First-principles data

gaseous SnMe3(NC4H8), name: trimethyl(pyrrolidino)tin
functional: B2GP-PLYP-D3(BJ)//ωB97X-D3(BJ)
remark: not checked against measurements
vertical ionization energy: 7.56 eV
adiabatic ionisation energy: 6.76 eV

elemental silicon (Si), interstitial vanadium atom, charge +1, spin 2, about D2d symmetry, nucleus: Si with 4 Si at 2.35 to 2.36 Å, 6.1 Å from the atom with the most spin, mean of 8 alike
functional: HSE
remark: the ground state is unsure; the isotropic part lacks core polarization
²⁹Si principal hyperfine coupling constant (smallest in magnitude): -1.22 MHz
²⁹Si A-tensor principal component of second-largest magnitude: -1.33 MHz
largest-magnitude principal value of the ²⁹Si hyperfine tensor: -1.83 MHz

zinc-blende GeSi (F-43m), interstitial Zn, ordered model, neutral
functional: r²SCAN
d(Zn–Si) for the 4 closest Si atoms: 2.47 Å
k_stretch(Zn–Si) for the 4 nearest Si atoms: 3.8 eV/Å²
d(Zn–Ge) for the 6 closest Ge atoms: 2.83 Å
k_stretch(Zn–Ge) for the 6 nearest Ge atoms: 1.6 eV/Å²

gas-phase ion-pair formation e⁻ + BMe(OH) → B(OH)⁺ + CH3⁻ + e⁻
functional: PBE0-D3(BJ)//ωB97X-D3(BJ)
remark: not checked against measurements
thermodynamic threshold (T = 0 K): 12.18 eV